Simulation summary

With r2SCAN meta-GGA, we obtain for Ti5Tc2C4 in I4/mmm a density of 6.30 g/cm³, a formation energy ΔE_cp relative to the most competing phases of 90 meV/atom, a cohesive energy E_c of 6.77 eV/atom and a DOS at the Fermi level of 0.44 per eV per atom. With r2SCAN meta-GGA, we obtain for AuPtSc2 in No. 123 a hyperbolic window width ΔE of 0.00 eV, a CIELAB chroma of 34, a CIELAB lightness of 70, an a* of 10, a CIELAB b* of 32 and a lowest of the three principal plasma energies of 6.41 eV. Calculations on BaSn2As2 in R-3m (temperature: 600) with a constant relaxation time in r²SCAN with spin-orbit coupling yield an undoped Seebeck coefficient at 600 K of -27 μV/K. Calculations on H4Hf3Zr in No. 65 with r2SCAN meta-GGA yield a heat of formation of -0.45 eV/atom.